r2SCAN and r2SCAN+rVV10 gives zinc indium telluride (No. 121) (remark: signs depend on the cell's orientation) a purely electronic Pockels coefficient r41 of 5.10 pm/V and a purely electronic Pockels coefficient r63 of 5.14 pm/V.
r2SCAN gives ZnMgS2 (No. 115) (remark: signs depend on the cell's orientation) a purely electronic Pockels coefficient r13 of 0.79 pm/V and a purely electronic Pockels coefficient r51 of 0.81 pm/V.
r2SCAN and r2SCAN+rVV10 gives MgCd3Te4 (Amm2) (remark: signs depend on the cell's orientation) a purely electronic Pockels coefficient r51 of -4.02 pm/V, a purely electronic Pockels coefficient r13 of -3.99 pm/V, a purely electronic Pockels coefficient r42 of 3.84 pm/V, a purely electronic Pockels coefficient r23 of 3.84 pm/V and a purely electronic Pockels coefficient r33 of 0.10 pm/V.
r2SCAN predicts that Ca8N4Se (No. 216) (remark: signs depend on the cell's orientation) has a purely electronic Pockels coefficient r41 of 2.49 pm/V.
r2SCAN predicts that PtSrTeO6 (No. 149) (remark: signs depend on the cell's orientation) has a purely electronic Pockels coefficient r22 of -0.45 pm/V and a purely electronic Pockels coefficient r41 of 0.00 pm/V.
r2SCAN predicts that LaSi3N5 (No. 19) (remark: signs depend on the cell's orientation) has a purely electronic Pockels coefficient r41 of 0.48 pm/V, a purely electronic Pockels coefficient r52 of 0.47 pm/V and a purely electronic Pockels coefficient r63 of 0.47 pm/V.
r2SCAN gives Ag2GaBO4 (I-4) (remark: signs depend on the cell's orientation) a purely electronic Pockels coefficient r63 of 2.43 pm/V, a purely electronic Pockels coefficient r41 of 2.51 pm/V, a purely electronic Pockels coefficient r13 of 0.59 pm/V and a purely electronic Pockels coefficient r51 of 0.61 pm/V.
r2SCAN and r2SCAN+rVV10 gives ZnCdSe2 (No. 115) (remark: signs depend on the cell's orientation) a purely electronic Pockels coefficient r51 of 2.52 pm/V and a purely electronic Pockels coefficient r13 of 2.54 pm/V.
r2SCAN gives SrSi7N10 (No. 7) (remark: signs depend on the cell's orientation) a purely electronic Pockels coefficient r33 of -0.01 pm/V, a purely electronic Pockels coefficient r13 of 0.22 pm/V, a purely electronic Pockels coefficient r31 of 0.16 pm/V, a purely electronic Pockels coefficient r11 of 0.07 pm/V, a purely electronic Pockels coefficient r23 of -0.05 pm/V and a purely electronic Pockels coefficient r21 of -0.17 pm/V.
r2SCAN and r2SCAN+rVV10 gives GaGeAsS (P3m1) (remark: signs depend on the cell's orientation) a purely electronic Pockels coefficient r33 of -0.90 pm/V, a purely electronic Pockels coefficient r51 of -0.73 pm/V, a purely electronic Pockels coefficient r13 of -0.52 pm/V and a purely electronic Pockels coefficient r22 of -0.66 pm/V.
r2SCAN predicts that Li2VO6P (No. 33) (remark: signs depend on the cell's orientation) has a purely electronic Pockels coefficient r42 of 1.17 pm/V, a purely electronic Pockels coefficient r23 of 1.19 pm/V, a purely electronic Pockels coefficient r13 of -0.86 pm/V, a purely electronic Pockels coefficient r51 of -0.79 pm/V and a purely electronic Pockels coefficient r33 of -0.11 pm/V.
r2SCAN gives GeSiS4 (No. 82) (remark: signs depend on the cell's orientation) a purely electronic Pockels coefficient r63 of -2.85 pm/V, a purely electronic Pockels coefficient r41 of -2.74 pm/V, a purely electronic Pockels coefficient r13 of 1.35 pm/V and a purely electronic Pockels coefficient r51 of 1.30 pm/V.
r2SCAN predicts that BeGeP2 (I-42d) (remark: signs depend on the cell's orientation) has a purely electronic Pockels coefficient r63 of -1.31 pm/V and a purely electronic Pockels coefficient r41 of -1.32 pm/V.
r2SCAN and r2SCAN+rVV10 predicts that Ba2Se3S (No. 1) (remark: signs depend on the cell's orientation) has a purely electronic Pockels coefficient r22 of 0.26 pm/V, a purely electronic Pockels coefficient r31 of -0.30 pm/V, a purely electronic Pockels coefficient r11 of -0.13 pm/V, a purely electronic Pockels coefficient r12 of 0.14 pm/V, a purely electronic Pockels coefficient r13 of 0.11 pm/V and a purely electronic Pockels coefficient r63 of 0.00 pm/V.
r2SCAN predicts that Hf3SiO8 (No. 121) (remark: signs depend on the cell's orientation) has a purely electronic Pockels coefficient r41 of -0.55 pm/V and a purely electronic Pockels coefficient r63 of -0.52 pm/V.
r2SCAN gives HfO2 (Pca21) (remark: signs depend on the cell's orientation) a purely electronic Pockels coefficient r13 of 0.80 pm/V, a purely electronic Pockels coefficient r33 of -1.26 pm/V, a purely electronic Pockels coefficient r23 of 0.43 pm/V, a purely electronic Pockels coefficient r51 of 0.80 pm/V and a purely electronic Pockels coefficient r42 of 0.45 pm/V.